DFT results

crystal; symmetry; system; functional; vibrational energy ħω of C in the fixed host (lower of two modes across the path) [meV]; vibrational energy ħω of C in the fixed host (higher of two modes across the path) [meV]
hexagonal AlTi2N; P63/mmc, No. 194; C_i migration, kick-out ground state C_N, highest-energy saddle point of three-dimensional diffusion, 1 N nearest neighbours; r²SCAN; 54; 117